According to r2SCAN+SOC, Cs2ZnGeCl6 (#225) (remark: doubtful: the cell's symmetry or starting geometry may have kept it from a lower structure) has a heat of formation of -1.62 eV atom⁻¹.